Computed values

Crystal; Symmetry; Case; Method; DOS within ~0.2 eV of EF [states/eV per atom]
Zn3As2; Pn-3m; on the lattice of Zn3P2; PBE+D3(BJ); 0.141
collapsed tetragonal CaFe2As2; I4/mmm; -1.6% biaxial strain in the (110) plane; LDA (VWN); 0.479